Crystal, Space group, Case, Theory, Share of the heat-carrying phonons' scattering that is by four-phonon collisions at 300 K by the Boltzmann equation in r2SCAN [%], Free path beyond which half of the heat is carried at 300 K by the Boltzmann equation in r2SCAN [nm]
CoPS, P213, temperature: 300, r2SCAN meta-GGA, 5, 68.9